First-principles data

* Ni2Si (Pnma), interstitial Li: optB86b-vdW on r2SCAN geometries (remark: not checked against measurements) heat of solution of Li from bulk lithium 2.56 eV